Simulation summary

tetragonal HfPdCu (I4mm) by r2SCAN => DOS within ~0.2 eV of EF 0.358 states/eV per atom, Fermi velocity averaged over the Fermi surface 5.356 10⁵ m/s
monoclinic Al2AsSb (C2/m) by HSE06 => DOS within ~0.4 eV of EF 0.312 states/eV per atom
MgLaPd2 (R-3m) by r²SCAN+rVV10 => DOS within ~0.2 eV of EF 0.423 states/eV per atom, Fermi velocity averaged over the Fermi surface 5.476 10⁵ m/s
orthorhombic InAlS2 (Pnma), V_Al (q = 0), 32 atoms per supercell, pure elements as reference by MS-PBEl (remark: doubtful: it includes the strain energy of another functional's geometry) => formation enthalpy 1.79 eV
monoclinic La2YIn3Te6(010) surface (C2/m), 6.7 Å thick by r2SCAN => ionisation energy 3.69 eV
orthorhombic BaCu3O4 (Cmmm), Al_Cu (site 2 of 2), 1 of 12 replaced by PBEsol => substitutional energy -4.44 eV
monoclinic Sr3CaPd4Cu2Ge6 (Cm) by PBEsol => DOS within ~0.4 eV of EF 0.544 states/eV per atom, highest zone-center phonon frequency of the computed cell 239.2 cm-1, mixing energy relative to Ca2Pd2CuGe3 and Sr2Pd2CuGe3 in the Amm2 structure 1.104 meV per atom
hexagonal Y4As3Te (P63/mmc) by r2SCAN => lattice parameter along the a axis 4.165 Å, unit cell dimension c 27.53 Å
trigonal TiNbCAs (P-3m1) by MS0 => DOS within ~0.2 eV of EF 0.230 states/eV per atom
orthorhombic Mo4Ni3 (Cmmm), Mn_Mo (15-fold site), 1 of 16 replaced by PBEsol (remark: doubtful: the cells may be in different spin or electronic states, so their differences needn't come from the stated change) => DOS within ~0.4 eV of EF 1.107 states/eV per atom
CoAl6 (Fmmm) by PET-OMat-S (machine-learned potential) => average volume per atom 15.1 Å3/atom
triclinic ZnInGaSe3Te (P1), Zn_i (q = 0), 35 atoms per supercell, pure elements as reference by PBEsol => formation enthalpy 1.55 eV
tetragonal Ga8Sn(110) surface (I4/mmm), 6.1 Å thick by r2SCAN => E_vac − EF 4.55 eV
hexagonal BaMg6Zn4 (P-6m2) by r2SCAN => DOS within ~0.4 eV of EF 0.385 states/eV per atom
tetragonal Y2PdGa (P4/mmm), Si_Ga, 1 of 8 replaced by r2SCAN => substitutional energy 0.07 eV
monoclinic Ba4Bi2O (P21/m), V_Ba (q = 0) (site 3 of 3), 28 atoms per supercell, pure elements as reference by MACE-MPA-0 (machine-learned potential) => formation enthalpy 1.95 eV
In7GaAsSb7 (Cm), neutral As-on-In antisite (site 7 of 7), 48-atom cell, from the pure elements by LDA (remark: doubtful: it includes the strain energy of another functional's geometry) => formation enthalpy 1.33 eV
tetragonal Ti2WRh(110) surface (P4/mmm), 6.6 Å thick by PBEsol => E_vac − EF 4.58 eV
monoclinic Sc4CN (P2/m), N_i (q = 0), calculated in a cell of 24 atoms by PBEsol => maximum atomic displacement in the host lattice 0.129 Å
orthorhombic HfTiC2(100) surface (Pmmn), 9.5 Å thick by HSE06 => DOS within ~0.2 eV of EF 0.198 states/eV per atom
orthorhombic HfZr5VSb2 (Amm2) by r2SCAN => DOS within ~0.4 eV of EF 0.791 states/eV per atom, Hill shear modulus 42.82 GPa, VRH-averaged elastic modulus E 113.9 GPa, highest zone-center phonon frequency of the computed cell 262.6 cm-1, mixing energy relative to Zr6VSb2 and Hf6VSb2 in the P-62m structure 12.07 meV per atom, Poisson's ratio (Hill) 0.330
RbAuCl4 (C2/c), Cd substituting for Au, 1 in 6 by PBEsol => total magnetic moment per cell 1 Bohr magnetons, maximum local spin moment 0.176 Bohr magnetons
tetragonal Hf2TaNi(110) surface (P4/mmm), 11.0 Å thick by r2SCAN => average nearest-neighbor distance 2.690 Å, film thickness (nucleus to nucleus) 8.839 Å, shortest nearest-neighbor distance 2.591 Å
HgAs2 (I4122) by HSE06 => computed E_gap 0.00 eV
tetragonal Nb3S2 (I4/mmm) by GFN1-xTB (tight binding) (remark: doubtful: it relaxed to a cell whose proportions differ from the given one's by over 8%) => DOS within ~0.4 eV of EF 1.853 states/eV per atom
rhombohedral Pb4SnSSe4(11-20) surface (R3m), 8.5 Å thick by rev-vdW-DF2 (remark: doubtful: it includes the strain energy of another functional's geometry) => surface energy 0.45 J/m2
orthorhombic Au6Ag5In(001) surface (Immm), 18.2 Å thick by HSE06 => computed E_gap 0.00 eV
rhombohedral SnSb2Te4 (R-3m), Cd_Sn, 1 of 4 replaced by LDA (remark: doubtful: it includes the strain energy of another functional's geometry) => substitutional energy 0.11 eV
orthorhombic CuMoO4 (Cmcm) by r2SCAN (remark: doubtful) => hole effective mass mh* harmonically averaged over directions 5.411 m₀
monoclinic Mg2La8In (C2/m) by r2SCAN => average volume per atom 34.3 Å3/atom
YPd9In2 (P4/mmm), neutral Y-on-In antisite, 24-atom cell by HISS => DOS within ~0.4 eV of EF 0.255 states/eV per atom
trigonal CdCo2F6 (P-31m), Ga_Co, 1 of 6 replaced by r²SCAN+rVV10 => substitutional energy -0.29 eV